At the DFT-HSE06 level, GeSi3O8 (space group No. 5) shows a calculated widest band gap in the vicinity of the Fermi level of 6.840 eV and a calculated occupied-unoccupied gap of 6.840 eV.
According to DFT-PBEsol, a (11-20) slab of CoCu3Al2 (space group No. 166) (5.8 Å film) has a vacuum work function of 4.50 eV.
At the PBE+D3(BJ) level, the (010) surface of MgGeP2 (space group Pna21) (12.2 Å film) shows an ionisation energy of 5.29 eV.
At the BLYP level, a P-on-O substitution (P(O)) (next to 3 Mg and 3 Zn) in MgZnO2 (space group No. 166) (1 in 16) (remark: doubtful: it includes the strain energy of another functional's geometry) shows a substitution energy E_sub of 6.76 eV.
According to DFT-PBEsol, the (110) surface of rock-salt CsF (space group Fm-3m) (8.4 Å film) has an average nearest-neighbor distance of 2.790 Å, a distance between the top and bottom atomic planes of the slab of 6.287 Å and a shortest nearest-neighbor distance of 2.788 Å.
According to DFT (LDA), Sb substituting for Ge in SnGeO4 (space group Cmmm) (1 in 4) (remark: doubtful: it includes the strain energy of another functional's geometry) has a substitution energy E_sub of 1.61 eV.
At the PW91 level, the (11-20) surface of Ge4Si3C (space group P3m1) (3.8 Å film) shows a calculated smallest direct gap of 0.562 eV.
According to HSE06@PBE, a sheet of WMoO6 (space group Pm) (2 layers) has a calculated bandgap of 2.33 eV.
At the DFT-PBE level, a (11-20) slab of MoRuN2 (space group No. 194) (7.2 Å film) shows an average nearest-neighbor distance of 2.045 Å, a distance between the top and bottom atomic planes of the slab of 5.872 Å and a shortest nearest-neighbor distance of 1.989 Å.
According to DFT-r2SCAN, a (110) film of CoFe (about 12 Å thick) has a calculated bandgap of 0.00 eV.
At the DFT-PBEsol level, the (111) surface of L12 Fe3Pt (space group Pm-3m) (4.2 Å film) (remark: doubtful) shows a spin polarisation near the Fermi level of -63.63 %.
At the HSE06@PBE level, Zn4S3Se (space group P3m1) shows a calculated bandgap of 2.93 eV.
At the PBE+D3(BJ) level, an atomically thin sheet of TlGaSeTe (space group No. 160) (2 layers) shows an energy of cleavage of 0.33 J m-2.
According to PBE+D3(BJ), HfTiBr5Cl3 (space group No. 1) has a ⟨d_NN⟩ for Br of 2.473 Å.
According to DFT-r2SCAN, P substituting for S (next to 3 Cd and 1 Hg) in CdHgS2 (space group R3m) (1 in 14) has a cell length a of 4.176 Å, a unit-cell parameter c of 20.47 Å, an average bond length at the dopant site (4 nearest neighbors) of 2.481 Å and a relative change in volume per atom of -0.168 %.
At the DFT-PBE level, a (11-20) slab of TaC (space group No. 186) (6.9 Å film) shows a γ_surf of 2.16 J m-2. Experiment gives TaC (phase not stated) a mean surface energy of 1.29 J/m² (1373 K).